Computed values

According to r2SCAN, Sb at infinite dilution in orthorhombic scandium carbide (ScC) (No. 62) has a C-site substitutional solution enthalpy of Sb of 3.18 eV, a solution energy of Sb on the C site at saturation of 4.71 eV and a volume change per Sb atom substituting for C of 22.9 Å3.